C1 S1 Zr4 (C2/m)
functional: DFT-r2SCAN
density of states at the Fermi energy: 0.41 per eV per atom

Co2 Mg1 Y2 (Immm)
functional: DFT-r2SCAN
mean spins by Hirshfeld partitioning (Co): 1.11 μB